Calculated properties

- InAlPSb (P3m1, no. 156), -1% biaxial strain parallel to (11-20): rev-vdW-DF2 DOS within ~0.2 eV of EF 0.097 states/eV per atom, strain-induced change in total energy 1.477 meV per atom, mean in-plane stress σ∥ (positive = tensile) -0.925 GPa
- HfZrSnS6 (P3m1), at 8 GPa: DFT (PBE) DOS within ~0.2 eV of EF 0.453 states/eV per atom
- Ba2TiNbS6 (P-3m1): r2SCAN+rVV10 (remark: doubtful) DOS within ~0.2 eV of EF 0.100 states/eV per atom
- Sr2NbTiO6 (P4/mmm, no. 123), +3% biaxial strain parallel to (110): DFT (PBEsol) (remark: doubtful: the k-mesh, or the interpolation on it, may be too coarse) DOS within ~0.2 eV of EF 0.202 states/eV per atom
- HfRu2N3 (P-3m1, no. 164): DFT (PBE) DOS within ~0.2 eV of EF 0.648 states/eV per atom
- C54 titanium disilicide (Fddd, no. 70), at 6 gigapascals: r2SCAN meta-GGA DOS within ~0.2 eV of EF 0.332 states/eV per atom
- SrRu2SnO6 (Fm-3m, no. 225): TPSS DOS within ~0.2 eV of EF 0.360 states/eV per atom, spin polarization near the Fermi level -8.82 %, maximum local spin moment 1.226 Bohr magnetons
- Hf5AlSiC3 (R3m): DFT (PBEsol) DOS within ~0.2 eV of EF 0.309 states/eV per atom